[rev-vdW-DF2//r2SCAN+rVV10] W (110), bare, (cyclopentadienyl)tris(dimethylamido)hafnium adsorbed on a full inhibitor layer of 1-hexyne (bound by BuCCH → C6H9* + ½ H2; 5.4 per nm²), less one molecule per cell,, surface cell area 1.48 nm² (remark: not checked against measurements): molecular E_ads, negative for exothermic adsorption = -0.51 eV
[rev-vdW-DF2//r2SCAN+rVV10] a-SiO2 substrate with 4.1 Si-CH3 sites per square nanometre, MoOCl4 adsorbed, surface cell area 1.45 nm² (remark: not checked against measurements; one patch of a glass that a learned potential made; the slab may have a lower form): molecular E_ads, negative for exothermic adsorption = -0.51 eV
[HSE06-D3(BJ)//r2SCAN+rVV10] amorphous Ta2O5 with 4.7 OH/nm², butylphosphonic acid adsorbed, surface cell area 1.27 nm² (remark: not checked against measurements; one patch of a glass that a learned potential made; the slab has a lower form): molecular E_ads, negative for exothermic adsorption = -2.28 eV
[r2SCAN+rVV10] bare TiN(100), bis(ethylcyclopentadienyl)ruthenium adsorbed on a full inhibitor layer of hexafluoroacetylacetone (enol) (bound by Hhfac → C5HO2F6* + ½ H2; 2.8 per nm²), 1.78 nm² cell (remark: not checked against measurements; its electronic state is in doubt): molecular E_ads, negative for exothermic adsorption = -0.64 eV
[r2SCAN+rVV10] amorphous MoO3 with 4.1 OH/nm² (model of the native oxide on Mo), HfCl4 adsorbed on a full inhibitor layer of acetic acid (bound by AcOH + OH* → C2H3O2* + H2O; 4.1 per nm²), less one molecule per cell,, surface cell area 1.46 nm² (remark: not checked against measurements; a better pose may have been missed; a structure isn't fully relaxed; one patch of a glass that a learned potential made; the reference layer relaxed to a lower form): molecular E_ads, negative for exothermic adsorption = -1.09 eV
[r2SCAN+rVV10] amorphous Al2O3 with 7.2 OH/nm², MoOCl4 adsorbed on a full inhibitor layer of butylphosphonic acid (bound by BuPO3H2 + OH* → PC4H10O3* + H2O; 5.4 per nm²), less one molecule per cell,, surface cell area 1.11 nm² (remark: not checked against measurements; includes a rearrangement of the surface; one patch of a glass that a learned potential made; the reference layer relaxed to a lower form; the slab has a lower form): molecular E_ads, negative for exothermic adsorption = -1.00 eV
[rev-vdW-DF2//r2SCAN+rVV10] Ru (0001), bare, TiBr4 adsorbed, surface cell area 1.01 nm² (remark: this method missed its lab check on desorption; the adsorbed molecule has a nearly broken bond): molecular E_ads, negative for exothermic adsorption = -3.80 eV
[optB88-vdW//r2SCAN+rVV10] Cu (111), bare, pentakis(dimethylamido)tantalum adsorbed, surface cell area 0.88 nm² (remark: not checked against measurements; crowded by its periodic images): molecular E_ads, negative for exothermic adsorption = -1.34 eV
[rev-vdW-DF2//r2SCAN+rVV10] Mo (110), bare, bis(diethylamino)silane adsorbed on a full inhibitor layer of butanethiol (bound by BuSH → C4H9S* + ½ H2; 5.9 per nm²), surface cell area 1.54 nm² (remark: not checked against measurements): molecular E_ads, negative for exothermic adsorption = -0.46 eV
[HSE06-D3(BJ)//r2SCAN+rVV10] amorphous HfO2 with 6.7 OH per nm², MoOF4 adsorbed, 1.19 nm² cell (remark: not checked against measurements; includes a rearrangement of the surface; one patch of a glass that a learned potential made; the adsorbed molecule has a nearly broken bond): molecular E_ads, negative for exothermic adsorption = -2.30 eV
[optB88-vdW//r2SCAN+rVV10] amorphous WO3 with 4.1 OH per nm² (a model of tungsten's native oxide), MoO2Cl2 adsorbed on a full inhibitor layer of (dimethylamino)trimethylsilane (bound by SiMe3(NMe2) + H* → SiC3H9* + C2H7N; 2.7 per nm²), 1.46 nm² cell (remark: not checked against measurements; one patch of a glass that a learned potential made): molecular E_ads, negative for exothermic adsorption = -0.53 eV
[rev-vdW-DF2//r2SCAN+rVV10] a-Si3N4 slab terminated by NH2 (4.3 nm⁻²) and NH (4.3 nm⁻²), RuO4 adsorbed on a full inhibitor layer of hexafluoroacetylacetone (enol) (bound by Hhfac + NH2* → C5HO2F6* + NH3; 1.7 per nm²), less one molecule per cell,, surface cell area 1.16 nm² (remark: not checked against measurements; one patch of a glass that a learned potential made; the slab has a lower form): molecular E_ads, negative for exothermic adsorption = -0.64 eV
[optB88-vdW//r2SCAN+rVV10] hydroxylated monoclinic ZrO2(-111), with 4.5 bridging OH per nm², tetrakis(dimethylamido)zirconium adsorbed on a full inhibitor layer of acetic acid (bound by AcOH + OH* → C2H3O2* + H2O; 4.5 per nm²), less one molecule per cell,, 1.33 nm² cell (remark: not checked against measurements): molecular E_ads, negative for exothermic adsorption = -1.29 eV
[optB88-vdW//r2SCAN+rVV10] amorphous TiO2 with 4.1 OH per nm², bis(ethylcyclopentadienyl)ruthenium adsorbed on a full inhibitor layer of (dimethylamino)trimethylsilane (bound by SiMe3(NMe2) + H* → SiC3H9* + C2H7N; 3.4 per nm²), less one molecule per cell,, 1.46 nm² cell (remark: not checked against measurements; one patch of a glass that a learned potential made): molecular E_ads, negative for exothermic adsorption = -1.21 eV
[rev-vdW-DF2//r2SCAN+rVV10] amorphous-like RuO2 layer on Ru(0001) with 3.8 surface OH per nm² (modelling Ru's native oxide), RuO4 adsorbed, surface cell area 1.57 nm² (remark: not checked against measurements; a structure isn't fully relaxed; includes a rearrangement of the surface; its electronic state is in doubt; one patch of a glass that a learned potential made): molecular E_ads, negative for exothermic adsorption = -1.70 eV
[r2SCAN+rVV10] clean (110) surface of NiAl, MoO2Cl2 adsorbed, surface cell area 0.92 nm² (remark: not checked against measurements; a structure isn't fully relaxed): molecular E_ads, negative for exothermic adsorption = -2.68 eV
[r2SCAN+rVV10] amorphous InGaZnO4 with 6.9 OH/nm², butanethiol adsorbed, surface cell area 1.16 nm² (remark: not checked against measurements; one patch of a glass that a learned potential made; the slab has a lower form): molecular E_ads, negative for exothermic adsorption = -1.01 eV